DFT results

Within ωB97X-D3(BJ), gaseous FeI(CO)3⁺ (quintet, cation of: tricarbonyliodoiron) (remark: a ground state's spin is unsure) is found to have a lowest integrated Hirshfeld spin density on a single carbonyl ligand of 0.04 and a highest Hirshfeld spin density on any one CO ligand of 0.06. Within ωB97X-D3(BJ), gaseous Fe(C4H6)(CO)3⁺ (doublet, cation of: (butadiene)tricarbonyliron) is found to have a lowest integrated Hirshfeld spin density on a single carbonyl ligand of 0.00 and a highest Hirshfeld spin density on any one CO ligand of 0.03. Within ωB97X-D3(BJ), gaseous Ru(C2H4)(CO)3⁺ (doublet, cation of: tricarbonyl(ethylene)ruthenium) is found to have a lowest integrated Hirshfeld spin density on a single carbonyl ligand of 0.00 and a highest Hirshfeld spin density on any one CO ligand of 0.01. Within ωB97X-D3(BJ), gaseous Mo(C2H4)(CO)2⁻ (doublet, anion of: dicarbonyl(ethylene)molybdenum) is found to have a lowest integrated Hirshfeld spin density on a single carbonyl ligand of -0.01 and a highest Hirshfeld spin density on any one CO ligand of 0.28. Within ωB97X-D3(BJ), gaseous CoCl(CO)3⁻ (doublet, anion of: tricarbonylchlorocobalt) is found to have a lowest integrated Hirshfeld spin density on a single carbonyl ligand of -0.06 and a highest Hirshfeld spin density on any one CO ligand of -0.02. Within ωB97X-D3(BJ), gaseous RhBr(CO)3⁻ (doublet, anion of: bromotricarbonylrhodium) is found to have a lowest integrated Hirshfeld spin density on a single carbonyl ligand of 0.13 and a highest Hirshfeld spin density on any one CO ligand of 0.20. Within ωB97X-D3(BJ), gaseous Mo(cod)(CO)4⁺ (doublet, cation of: tetracarbonyl(1,5-cyclooctadiene)molybdenum) is found to have a lowest integrated Hirshfeld spin density on a single carbonyl ligand of 0.00 and a highest Hirshfeld spin density on any one CO ligand of 0.12. gaseous Ru(chd)(CO)2⁻ (doublet, anion of: dicarbonyl(1,3-cyclohexadiene)ruthenium) was studied in ωB97X-D3(BJ), where its lowest integrated Hirshfeld spin density on a single carbonyl ligand equals 0.14 and its highest Hirshfeld spin density on any one CO ligand equals 0.15. Within ωB97X-D3(BJ), gaseous Mn(MeCp)(CO)3⁺ (doublet, cation of: tricarbonyl(methylcyclopentadienyl)manganese) is found to have a lowest integrated Hirshfeld spin density on a single carbonyl ligand of -0.01 and a highest Hirshfeld spin density on any one CO ligand of 0.04. gaseous RuCl2(CO)3⁻ (doublet, anion of: tricarbonyldichlororuthenium) was studied in ωB97X-D3(BJ), where its lowest integrated Hirshfeld spin density on a single carbonyl ligand equals 0.07 and its highest Hirshfeld spin density on any one CO ligand equals 0.14. gaseous Co(SiCl3)(CO)2 (name: dicarbonyl(trichlorosilyl)cobalt) was studied in ωB97X-D3(BJ) (remark: a ground state's spin is unsure), where its lowest integrated Hirshfeld spin density on a single carbonyl ligand equals -0.01 and its highest Hirshfeld spin density on any one CO ligand equals 0.03. gaseous Mo(PhEt)(CO)3⁺ (doublet, cation of: tricarbonyl(ethylbenzene)molybdenum) was studied in ωB97X-D3(BJ), where its lowest integrated Hirshfeld spin density on a single carbonyl ligand equals 0.04 and its highest Hirshfeld spin density on any one CO ligand equals 0.10. Within ωB97X-D3(BJ), gaseous IrCl(CO)2⁺ (doublet, cation of: dicarbonylchloroiridium) is found to have a lowest integrated Hirshfeld spin density on a single carbonyl ligand of 0.00 and a highest Hirshfeld spin density on any one CO ligand of 0.03.